DFT results

## wurtzite AlN in P63mc, B on Al's site next to Be on Al's site, charge 0, C1 symmetry, atom: the defect's Be, with 3 N as neighbours
r2SCAN meta-GGA results
on-site force constant along the stiffest axis (all other atoms fixed): 15.0 eV/Å²
second-largest eigenvalue of the single-atom Hessian (all other atoms frozen): 14.5 eV/Å²
on-site force constant along the softest direction (all other atoms fixed): 8.58 eV/Å²

## 4H-SiC, vanadium dopant on a silicon site paired with a native carbon interstitial, 4H polytype, charge 0, Cs symmetry, atom: the defect's C, with 1 C, 1 Si and 1 V as neighbours
r2SCAN meta-GGA results
on-site force constant along the stiffest axis (all other atoms fixed): 68.2 eV/Å²
second-largest eigenvalue of the single-atom Hessian (all other atoms frozen): 23.8 eV/Å²
on-site force constant along the softest direction (all other atoms fixed): 8.34 eV/Å²

## InP, beryllium dopant on an indium site paired with an oxygen dopant on a phosphorus site, charge +2, Cs symmetry, atom: the defect's O, with 1 Be and 1 P as neighbours
r2SCAN meta-GGA results
on-site force constant along the stiffest axis (all other atoms fixed): 42.0 eV/Å²
second-largest eigenvalue of the single-atom Hessian (all other atoms frozen): 7.80 eV/Å²
on-site force constant along the softest direction (all other atoms fixed): 2.13 eV/Å²

## GaAs, selenium dopant on an arsenic site paired with a silicon dopant on an arsenic site, charge 0, Cs symmetry, atom: the defect's Si, with 4 Ga as neighbours
r2SCAN meta-GGA results
on-site force constant along the stiffest axis (all other atoms fixed): 13.6 eV/Å²
second-largest eigenvalue of the single-atom Hessian (all other atoms frozen): 13.4 eV/Å²
on-site force constant along the softest direction (all other atoms fixed): 12.2 eV/Å²